First-principles data

crystal	space group	theory	energy offset between the first and second valence bands [eV]
Rb3Sr2PaTe6	C2/m	r²SCAN+rVV10	0.00
Li4GaBr5	No. 156	r²SCAN+rVV10	0.59
CoGaTeO6	No. 102	r²SCAN+U	0.00
C18H18N2	No. 2	r²SCAN+rVV10	0.11
Ta3PoI7	No. 156	r²SCAN+rVV10	0.00
NaTmGe2O6	No. 15	r2SCAN	0.00
SrLaAsSe	No. 160	r²SCAN+rVV10	0.00
Ba2Zn2Sb2O	No. 194	r²SCAN+rVV10	0.00
Mg2GaVO6	R3	r2SCAN	0.00
K8Sb2Se	No. 71	r²SCAN+rVV10	0.01
high-pressure clinoenstatite (MgSiO3)	-	r2SCAN	0.22
KRa2BiO5	No. 71	r2SCAN	0.07